Simulation summary

In$_{2}$Ga$_{3}$Al$_{3}$P$_{8}$ (indium gallium aluminum phosphide) (No. 6), Zn$_{\mathrm{In}}$ defect (site 1 of 2), 1 in every 4 substituted
functional: HSE06 hybrid DFT
calculated widest gap near the Fermi level: 1.952 eV
calculated gap between filled and empty levels: 0.000 eV

Ge$_{2}$SbS$_{3}$ (No. 2), V$_{\mathrm{Sb}}$[0] defect, 36-atom simulation cell
functional: rVV10
density of states within about 0.4 eV of the Fermi level: 0.223 states/eV per atom

(110)-oriented fluorite protactinium dioxide surface, 9.5 Å thick layer
functional: r2SCAN meta-GGA
work function: 2.13 eV

FePtPdNi intermetallic (No. 119), (100) face, 7.6 Å thick layer
functional: BEEF-vdW
remark: doubtful: it includes the strain energy of another functional's geometry
surface energy: 1.85 J/m²

RuIr$_{2}$Co intermetallic (No. 123), (110) face, 7.5 Å thick layer
functional: DFT (PBEsol)
mean distance to the nearest neighbour: 2.503 Å
distance between the film's outermost nuclei: 5.550 Å
shortest distance between two atoms: 2.493 Å

Ta$_{3}$Mo$_{3}$C$_{4}$ (tantalum molybdenum carbide) (No. 99), Ta$_{\mathrm{Mo}}$[0] defect (site 1 of 3), 40-atom simulation cell
functional: SOGGA
density of states within about 0.4 eV of the Fermi level: 0.478 states/eV per atom

TaNb$_{9}$ intermetallic (No. 123), (101) face, 12.8 Å thick layer
functional: rMS-RPBEl
remark: doubtful: it includes the strain energy of another functional's geometry
surface energy: 2.46 J/m²

Ti$_{3}$NbN (titanium niobium nitride) (No. 166), W$_{\mathrm{Nb}}$ defect, 1 in every 7 substituted
functional: DFT-LDA
density of states within about 0.4 eV of the Fermi level: 0.700 states/eV per atom

ZrPdIn$_{2}$ intermetallic (No. 63), (001) face, 3.5 Å thick layer
functional: r2SCAN meta-GGA
mean distance to the nearest neighbour: 2.795 Å
distance between the film's outermost nuclei: 2.857 Å
shortest distance between two atoms: 2.733 Å

NbRh intermetallic (No. 123), Li$_{\mathrm{Nb}}$ defect, 1 in every 16 substituted
functional: r2SCAN meta-GGA
density of states within about 0.4 eV of the Fermi level: 0.823 states/eV per atom

HfZrSn intermetallic (No. 129), (100) face, 6.1 Å thick layer
functional: N12
density of states within about 0.2 eV of the Fermi level: 1.630 states/eV per atom

anti-CdI2-type tantalum hemicarbide, La$_{\mathrm{Ta}}$ defect, 1 in every 18 substituted
functional: r2SCAN meta-GGA
density of states within about 0.4 eV of the Fermi level: 0.376 states/eV per atom

Mg4IrNiIn2 (P-6m2), Al substituting for Mg (next to 3 In, 3 Ir, 4 Mg and 1 Ni), 6.25% Al
functional: DFT (PBEsol)
density of states within about 0.4 eV of the Fermi level: 0.449 states/eV per atom

YFeB (yttrium iron boride) (No. 129), (100) face, 8.8 Å thick layer
functional: DFT (PBEsol)
surface energy: 2.11 J/m²

CeRuSiH (P4/nmm)
functional: DFT (PBEsol)
volume: 15.0 Å³ per atom

Sc$_{5}$Ag$_{4}$Sn intermetallic (No. 123)
functional: HSE06 hybrid DFT
density of states within about 0.4 eV of the Fermi level: 0.616 states/eV per atom